DFT results

DFT-r2SCAN predicts that cubic perovskite barium ruthenium trioxide(111) surface (No. 221) has a work function of 3.60 eV.
r²SCAN+D4 gives the (0001) surface of Nb2Si2P5 (R3m) a work function of 5.72 eV.
DFT-r2SCAN predicts that Ni2FeMnB4(110) surface (No. 44) has a work function of 5.17 eV.
r²SCAN+rVV10 gives AgTe(100) surface (No. 225) a work function of 5.02 eV.
DFT-r2SCAN gives In3Ir3Ge4(111) surface (No. 229) a work function of 4.31 eV.
DFT-r2SCAN gives IrNb6Li(221) surface (No. 200) a work function of 3.76 eV.
DFT-r2SCAN predicts that Ag2Li3F4(11-20) surface (No. 156) has a work function of 4.80 eV.
DFT-r2SCAN gives Ni5Si3(011) surface (No. 15) (treated as non-magnetic) a work function of 4.94 eV.
DFT-r2SCAN gives Ga2Pt2Lu(01-12) surface (No. 164) a work function of 4.11 eV.
DFT-r2SCAN gives MnMgGe(001) surface (No. 129) a work function of 3.46 eV.
DFT-PBEsol predicts that Ag4Cs7(110) surface (No. 12) has a work function of 1.92 eV.
DFT-r2SCAN gives PdMg2(10-11) surface (No. 180) a work function of 3.38 eV.
DFT-r2SCAN gives Al3Re4(3-2-12) surface (No. 148) a work function of 4.59 eV.
r²SCAN+rVV10 gives the (201) surface of RhTe2 (Pa-3) a work function of 4.79 eV.
DFT-r2SCAN predicts that fluorite-type Sn2Pt(111) surface has a work function of 4.27 eV.
DFT-r2SCAN gives OsFeNbTaSb2(100) surface (No. 25) (treated as non-magnetic) a work function of 4.05 eV.